First-principles data

Mg2Ir3Zn3 (Amm2), neutral Zn vacancy (12-fold site), 24-atom cell, from the pure elements
functional: PET-OMat-S (machine-learned potential)
defect formation energy: 2.26 eV

triclinic SrPt5Sb (P-1), neutral missing Sr atom (18-fold site), 42-atom supercell, referenced to the pure elements
functional: DFT (PBEsol)
defect formation energy: 4.33 eV

tetragonal Ag5Cu3 (P-4m2), neutral missing Ag atom (site 2 of 4), 32-atom supercell, Cu-rich conditions
functional: DFT (r2SCAN)
defect formation energy: 0.91 eV

trigonal Au3Ag2In4 (P3m1), neutral antisite In on the Ag sublattice (10-fold site), 36-atom supercell, referenced to the pure elements
functional: rMS-RPBEl
remark: doubtful: it includes the strain energy of another functional's geometry
defect formation energy: -0.66 eV

monoclinic Ti2ZnO (P21/m), neutral N interstitial, 32-atom supercell, referenced to the pure elements
functional: SOGGA
remark: doubtful: it includes the strain energy of another functional's geometry
defect formation energy: -1.94 eV

trigonal LaPt4Ni (P-31m), neutral missing Pt atom (8-fold site), 36-atom supercell, referenced to the pure elements
functional: r²SCAN-L
remark: doubtful: it includes the strain energy of another functional's geometry
defect formation energy: 1.91 eV

rhombohedral V11W2 (R-3m), neutral missing W atom, 52-atom supercell, W-rich conditions
functional: hybrid DFT (HSE06)
remark: doubtful: it includes the strain energy of another functional's geometry
defect formation energy: 6.54 eV

MnVP2O8F2 (P-1), neutral O vacancy (site 2 of 4), 28-atom cell, from the pure elements
functional: hybrid DFT (HSE06)
defect formation energy: 0.89 eV

monoclinic NbTeBr3 (P2/c), neutral antisite Nb on the Te sublattice, 40-atom supercell, referenced to the pure elements
functional: r²SCAN+D3(BJ)
defect formation energy: 0.69 eV

In7GaP4As4 (Pmm2), neutral P interstitial, 32-atom cell, from the pure elements
functional: DFT (LDA)
remark: doubtful: it includes the strain energy of another functional's geometry
defect formation energy: 2.35 eV

monoclinic Ti3Mo4RuN8 (Cm), neutral missing N atom (site 6 of 8), 32-atom supercell, referenced to the pure elements
functional: DFT (r2SCAN)
defect formation energy: 1.00 eV

tetragonal ScZr2Zn3 (P4/mmm), neutral missing Zr atom, 24-atom supercell, referenced to the pure elements
functional: DFT (PBEsol)
defect formation energy: 2.24 eV

monoclinic SnGe8Si3 (Cm), neutral missing Ge atom (site 6 of 8), 24-atom supercell, referenced to the pure elements
functional: DFT (LDA)
remark: doubtful: it includes the strain energy of another functional's geometry
defect formation energy: 2.38 eV

CdS (P1), neutral Cd vacancy (site 6 of 6), 36-atom cell, Cd-rich
functional: TM
remark: doubtful: it includes the strain energy of another functional's geometry
defect formation energy: 3.84 eV

RbInBiH (R3m), neutral H vacancy, 32-atom cell, from the pure elements
functional: DFT (r2SCAN)
defect formation energy: 0.51 eV

tetragonal Ni8Si (I4/mmm), neutral H interstitial, 27-atom supercell, Ni-rich conditions
functional: DFT (PBEsol)
defect formation energy: -0.20 eV

tetragonal TaCoAl2 (P4/mmm), neutral antisite Al on the Co sublattice, 32-atom supercell, referenced to the pure elements
functional: optB88-vdW
remark: doubtful: it includes the strain energy of another functional's geometry
defect formation energy: 2.13 eV

Fe7Rh (R-3m), neutral Rh vacancy, 32-atom cell, Fe-rich
functional: DFT (PBEsol)
defect formation energy: 2.52 eV

rhombohedral InGa3P2As2 (R3m), neutral interstitial As, 48-atom supercell, referenced to the pure elements
functional: r²SCAN+D4
remark: doubtful: it includes the strain energy of another functional's geometry
defect formation energy: 3.35 eV

monoclinic Ga3Al5As8 (Pm), neutral missing Al atom (site 3 of 5), 32-atom supercell, referenced to the pure elements
functional: PET-OMat-S (machine-learned potential)
defect formation energy: 3.70 eV

tetragonal Nb3VRu4 (P4/mmm), neutral missing Nb atom (12-fold site), 32-atom supercell, referenced to the pure elements
functional: DFT (r2SCAN)
defect formation energy: 1.98 eV

monoclinic ZrIr (P21/m), neutral antisite Ir on the Zr sublattice (14-fold site), 32-atom supercell, Ir-rich conditions
functional: hybrid DFT (HSE06)
remark: doubtful: it includes the strain energy of another functional's geometry
defect formation energy: 0.95 eV

monoclinic RbSO2H (C2/m), neutral missing Rb atom (5-fold site), 40-atom supercell, referenced to the pure elements
functional: DFT (LDA)
remark: doubtful: it includes the strain energy of another functional's geometry
defect formation energy: 4.49 eV

cubic La4PoTe3 (Pm-3m), neutral missing La atom (next to 6 Te), 32-atom supercell, referenced to the pure elements
functional: PET-MAD-S 1.6 (machine-learned potential)
defect formation energy: 1.34 eV